[ωB97X-D3(BJ)] gaseous SFBr⁺, doublet, cation of: bromofluorosulfur: S–F distance = 1.540 Å, S–Br distance = 2.053 Å, Br-S-F bond angle = 105 °